HSE06+D3(BJ) gives C$_{14}$H$_{12}$N$_2$O$_4$ [P$\bar{1}$] a theoretical band gap of 4.05 eV.
PBEsol predicts that Cd$_5$Mg$_2$Se$_2$Te$_5$ [R3m] has a theoretical band gap of 0.56 eV.
ωB97X predicts that CGaOY [P6$_3$mc] has a theoretical band gap of 7.03 eV.
HSE06 predicts that Pd$_3$Al$_2$Sn$_3$ intermetallic [R$\bar{3}$m] (on the lattice of Pd3In2Sn3) has a theoretical band gap of 0.00 eV.
M06-SX predicts that the zirconium ruthenium platinum silicide Zr$_2$RuPt$_3$Si$_4$ [P$\bar{4}$m2] (at 15 GPa) has a theoretical band gap of 0.00 eV.
HSE06+D3 predicts that thiourea (CH$_4$N$_2$S) phase VI (at 1.5 GPa) has a theoretical band gap of 4.39 eV.
DD-r2SCANH predicts that Rb2SiH5F [I4mm] has a theoretical band gap of 5.59 eV.
HSE06 predicts that Pb$_7$Se$_3$Te$_4$ [R$\bar{3}$m] (R-3m order with 43% unlike pairs) has a theoretical band gap of 1.03 eV.
GW (G₀W₀@PBE) predicts that FITeZr [Pm] has a theoretical band gap of 1.61 eV.
GW (G₀W₀@r2SCAN) predicts that MgSiAsP [C2] (C2 order) has a theoretical band gap of 1.92 eV.
LDA (VWN) gives MgGeZnSe3 [P3m1] (at 0.5 GPa) a theoretical band gap of 0.00 eV.
N12 predicts that MnCo4Ga3 [Pmmm] (+2.4% biaxial strain in the (100) plane, other dimensions held) has a theoretical band gap of 0.00 eV.
GW (G₀W₀@r2SCAN) predicts that C18H10S2 [P21/c] has a theoretical band gap of 3.88 eV.
HSE06 predicts that the iron nitride Fe$_3$N$_2$ [I4/mmm] (no spin) has a theoretical band gap of 0.00 eV.
HSE06 predicts that Pb4SSe2Te [F222] (-1.5% biaxial strain in the (110) plane) has a theoretical band gap of 0.34 eV.
PBEsol+DMFT gives Cs2CrBr6 [Fm-3m] (+1% uniaxial strain along [110]) a theoretical band gap of 0.00 eV.